Computed values

Q: What does PBEsol give for Cr on the vanadium site (Cr_V) (site 3 of 3) in pentavanadium octasulfide (C2/m) (1 in 10)?
A: The ΔE_sub is 0.9 eV.

Task: estimate the PBEsol result for Pb on the Sn site (Pb_Sn) in Rh₇Sn (Fm-3m) (1 in 4).
Answer: ΔE_sub 1.6 eV

Q: What does r²SCAN give for Ni on the Co site (Ni_Co) in TiFeCo₄ (F-43m) (1 in 16) (remark: doubtful)?
A: The ΔE_sub is 0.0 eV.

Q: What does PET-MAD-S 1.6 (machine-learned potential) give for Ir on the Nb site (Ir_Nb) (site 1 of 3) in niobium(IV) selenide (P-6m2) (1 in 12) (remark: doubtful: it includes the strain energy of another functional's geometry)?
A: The ΔE_sub is 2.5 eV.

Task: estimate the HSE06 result for B on the C site (B_C) in LaCo₃CuC (P6/mmm) (1 in 6) (remark: doubtful: it includes the strain energy of another functional's geometry).
Answer: ΔE_sub -0.6 eV

Task: estimate the PET-OMat-S (machine-learned potential) result for Cs on the Rb site (Cs_Rb) (site 1 of 2) in Rb₂Mo₃As₃ (P-6m2) (1 in 8).
Answer: ΔE_sub -0.1 eV

Q: What does r²SCAN give for Sb substituting for Se (site 4 of 5) in HfPt3Se5Te3 (P3m1) (1 in 15) (remark: doubtful: it includes the strain energy of another functional's geometry)?
A: The ΔE_sub is 0.1 eV.

Q: What does PET-MAD-S 1.6 (machine-learned potential) give for Cd substituting for In in Y2IrIn (P4/mmm) (1 in 8)?
A: The ΔE_sub is 0.4 eV.